DFT results

At the PET-OMat-S (machine-learned potential) level, Ca2CoPt3 [R-3m] (remark: not the ground state) shows a bulk modulus of 113 GPa.